Simulation summary

Q: What does r2SCAN+rVV10 give for AlEt3 adsorbed on bare Ge(100), with buckled dimers (p(2×2)) (molecular adsorption, coverage 0.78 nm⁻²) (remark: at best metastable, as a reacted form is lower in r2SCAN+rVV10)?
A: The shortest bond length between an Al atom of the adsorbate and an Ge atom of the surface is 2.62 Å, the largest adsorption-induced change in Al-C bond length is 0.053 Å, the largest adsorption-induced change in C-H bond length is 0.050 Å and the largest adsorption-induced change in C-C bond length is -0.032 Å.